Computed values

We ran DFT-r2SCAN on neutral Co on the Sn site (11-fold site) in Co5Ga3Sn2 in P21/m (40-atom cell) and found that its spin polarisation near the Fermi level is -48.12 % and its largest spin moment on one atom is 2.004 μB.

When Sn4Ge6SiC in Cm is calculated with DFT-HSE06, the volume is 24 Å³/atom.

When a (010)-oriented surface of K2N2F in C2/m (7.6 Å film) is calculated with DFT-HSE06, the theoretical band gap is 0.0 eV.

When a (110)-oriented surface of MoPt5Cu4 in P4/mmm (3.9 Å film) is calculated with DFT-PBEsol, the theoretical band gap is 0.0 eV.

When a substitutional In impurity at the W site in ordered W0.25Mo0.75Se1.75Te0.25 in P3m1 (1 in 4) is calculated with rVV10 (remark: doubtful), the net spin moment of the cell is 0.094 μB and the largest spin moment on one atom is 0.016 μB.

We ran DFT-HSE06 on a substitutional P impurity at the Cu site in T′-phase La2CuO4 (1 in 5) and found that its density of states within about 0.4 eV of the Fermi level is 0.081 states/eV per atom.

We ran DFT-PBEsol on a substitutional Ag impurity at the In site in Pt9ZnIn2 in P4/mmm (1 in 4) and found that its density of states within about 0.4 eV of the Fermi level is 0.794 states/eV per atom.

We ran MACE-MPA-0+D3(BJ) (machine-learned potential) on ordered In0.2Ga0.2Al0.6P in Imm2 and found that its energy of formation is -0.5 eV/atom.